Calculated properties

r2SCAN meta-GGA gives an oxygen interstitial (Oᵢ) in alpha-Al₂O₃ in R3̄c, #167 (charge 0) (remark: such values missed their lab check) an initial-state chemical shift of the oxygen 1s binding energy for one atom 0.0 Å from the centre of the defect, referenced to the perfect lattice of 1.66 eV, an initial-state chemical shift of the oxygen 1s binding energy for one atom 1.5 Å from the centre of the defect, referenced to the perfect lattice of 1.65 eV, an initial-state chemical shift of the oxygen 1s binding energy for one atom 2.2 Å from the centre of the defect, referenced to the perfect lattice of -0.04 eV, an initial-state ΔEB(O 1s), defective minus perfect crystal, for a single atom 2.4 Å from the defect centre (lower signed value of 2 site types there) of -0.08 eV, an initial-state O 1s core-level binding energy shift relative to the pristine crystal for an atom 2.4 Å from the defect center (higher value of 2 inequivalent site types at that distance) of 0.04 eV and an initial-state chemical shift of the oxygen 1s binding energy for one atom 2.5 Å from the centre of the defect, referenced to the perfect lattice of -0.15 eV.